[r2SCAN meta-GGA] MnVCo6Ga4 [#12] (remark: doubtful): magnetization M = 0.6 Bohr magnetons per atom
[DFT-LDA] W2AlC [#194], same cell size and shape as Ti2AlC: mean density of states in a window of roughly ±0.2 eV centred on E_F = 0.601 states/eV per atom